Mn3Si2O10 (Pnnm)
functional: r²SCAN+U
E(lowest collinear) − E(spin spiral): 0.9 meV per magnetic atom
magnitude of the spin-spiral wave vector q: 303 ° per nm
spin-spiral period: 12 Å
angular deviation δθ from collinearity for the nearest twisted spin pair in the magnetic spiral: 84 deg

M'-gadolinium tantalate
functional: DFT (r2SCAN)
E(lowest collinear) − E(spin spiral): 0.0 meV per magnetic atom
angular deviation δθ from collinearity for the nearest twisted spin pair in the magnetic spiral: 0.00 deg
magnitude of the spin-spiral wave vector q: 0 ° per nm

ZrMnNi (Amm2)
functional: DFT (r2SCAN)
E(lowest collinear) − E(spin spiral): 0.0 meV per magnetic atom
angular deviation δθ from collinearity for the nearest twisted spin pair in the magnetic spiral: 0.00 deg
magnitude of the spin-spiral wave vector q: 0 ° per nm

BiZn2Mn2GaTe4 (Imm2)
functional: r²SCAN+rVV10
E(lowest collinear) − E(spin spiral): 6.8 meV per magnetic atom
magnitude of the spin-spiral wave vector q: 278 ° per nm
spin-spiral period: 13 Å
angular deviation δθ from collinearity for the nearest twisted spin pair in the magnetic spiral: 58 deg

Rb2CrSe2 (Immm)
functional: r²SCAN+rVV10
E(lowest collinear) − E(spin spiral): 0.1 meV per magnetic atom

Re2FeB (P63/mmc)
functional: DFT (r2SCAN)
E(lowest collinear) − E(spin spiral): 0.0 meV per magnetic atom
magnitude of the spin-spiral wave vector q: 0 ° per nm
angular deviation δθ from collinearity for the nearest twisted spin pair in the magnetic spiral: 0.00 deg

MgTi2O4 (I4_1/a)
functional: r²SCAN+U
E(lowest collinear) − E(spin spiral): 0.0 meV per magnetic atom
share of the cost of twisting the spins removed by exchange frustration: 5 %
angular deviation δθ from collinearity for the nearest twisted spin pair in the magnetic spiral: 0.00 deg
magnitude of the spin-spiral wave vector q: 0 ° per nm

LiCa2Mn2P3 (Cmcm)
functional: DFT (r2SCAN)
E(lowest collinear) − E(spin spiral): 15.5 meV per magnetic atom
magnitude of the spin-spiral wave vector q: 244 ° per nm
spin-spiral period: 15 Å
angular deviation δθ from collinearity for the nearest twisted spin pair in the magnetic spiral: 48 deg

Mg5V3O8 (R-3m)
functional: r²SCAN+U
E(lowest collinear) − E(spin spiral): 4.0 meV per magnetic atom
magnitude of the spin-spiral wave vector q: 399 ° per nm
spin-spiral period: 9 Å
angular deviation δθ from collinearity for the nearest twisted spin pair in the magnetic spiral: 60 deg

ZrMn2Ru3 (P-3m1)
functional: DFT (r2SCAN)
E(lowest collinear) − E(spin spiral): 0.0 meV per magnetic atom
magnitude of the spin-spiral wave vector q: 0 ° per nm
angular deviation δθ from collinearity for the nearest twisted spin pair in the magnetic spiral: 0.00 deg

Mn3RhN antiperovskite
functional: DFT (r2SCAN)
E(lowest collinear) − E(spin spiral): 0.0 meV per magnetic atom
share of the cost of twisting the spins removed by exchange frustration: 40 %
angular deviation δθ from collinearity for the nearest twisted spin pair in the magnetic spiral: 0.00 deg
magnitude of the spin-spiral wave vector q: 0 ° per nm

AgNiFeSnO5 (Pca21)
functional: r²SCAN+U
E(lowest collinear) − E(spin spiral): 3.3 meV per magnetic atom
angular deviation δθ from collinearity for the nearest twisted spin pair in the magnetic spiral: 90 deg

MnFe4Al3 (I4/mmm)
functional: DFT (r2SCAN)
E(lowest collinear) − E(spin spiral): 0.0 meV per magnetic atom
magnitude of the spin-spiral wave vector q: 0 ° per nm
angular deviation δθ from collinearity for the nearest twisted spin pair in the magnetic spiral: 0.00 deg
share of the cost of twisting the spins removed by exchange frustration: 55 %

Fe2W2O9 (C2/c)
functional: r²SCAN+U
E(lowest collinear) − E(spin spiral): 0.0 meV per magnetic atom
angular deviation δθ from collinearity for the nearest twisted spin pair in the magnetic spiral: 0.00 deg
magnitude of the spin-spiral wave vector q: 0 ° per nm

MgRu2O6 (P4_2/mnm)
functional: DFT (r2SCAN)
E(lowest collinear) − E(spin spiral): 0.0 meV per magnetic atom
share of the cost of twisting the spins removed by exchange frustration: 40 %
angular deviation δθ from collinearity for the nearest twisted spin pair in the magnetic spiral: 0.00 deg
magnitude of the spin-spiral wave vector q: 0 ° per nm

MnGeSiO6 (Pmn2_1)
functional: r²SCAN+U
E(lowest collinear) − E(spin spiral): 0.5 meV per magnetic atom
magnitude of the spin-spiral wave vector q: 215 ° per nm
spin-spiral period: 17 Å
angular deviation δθ from collinearity for the nearest twisted spin pair in the magnetic spiral: 60 deg